* C-type yttrium oxide, complex of a Ge-for-Y substitution and H at an interstitial site, q = 0, Y site (6 × O, 2.28 Å): r2SCAN meta-GGA (remark: such values missed their lab check) initial-state shift in O 1s core-electron binding energy (ΔCEBE) from its perfect-crystal value, for a single atom 2.0 Å from the defect center 1.06 eV, initial-state shift in O 1s core-electron binding energy (ΔCEBE) from its perfect-crystal value, for a single atom 2.3 Å from the defect center 0.51 eV, initial-state shift in O 1s core-electron binding energy (ΔCEBE) from its perfect-crystal value, for a single atom 2.4 Å from the defect center 0.56 eV, initial-state shift in O 1s core-electron binding energy (ΔCEBE) from its perfect-crystal value, for a single atom 2.6 Å from the defect center -0.55 eV, initial-state shift in O 1s core-electron binding energy (ΔCEBE) from its perfect-crystal value, for a single atom 2.7 Å from the defect center -0.52 eV, initial-state shift in O 1s core-electron binding energy (ΔCEBE) from its perfect-crystal value, for a single atom 2.9 Å from the defect center 0.86 eV
* monoclinic ZrO2 [P21/c], Ta on Zr's site next to a vacancy of O, charge -3, on the O site with 3 Zr at 2.05 to 2.16 Å: r2SCAN meta-GGA (remark: such values missed their lab check) oxygen 1s initial-state core-level shift (CLS) in binding energy with respect to the pristine crystal, for the one atom with the lower value among 2 inequivalent types 3.4 Å from the center of the defect -0.50 eV, initial-state O 1s core-level binding energy shift relative to the pristine crystal for an atom 3.4 Å from the defect center (higher value of 2 inequivalent site types at that distance) -0.38 eV, O 1s BE(defective) − BE(pristine), initial state only, single atom, 4th highest value of 4 kinds of site at 3.6 Å from the defect centre -0.99 eV, initial-state chemical shift of the oxygen 1s binding energy, referenced to the perfect host, for the atom with the 3rd highest value among 4 distinct kinds located 3.6 Å from the centre of the defect -0.91 eV, initial-state chemical shift of the oxygen 1s binding energy with respect to the defect-free host, averaged over 2 atoms 3.6 Å from the defect centre (2nd of 4 environments at that distance in descending order of value) -0.59 eV, initial-state O 1s BE shift vs. pristine bulk (one atom at 3.6 Å from the defect center, highest-valued of 4 distinct environments there) -0.43 eV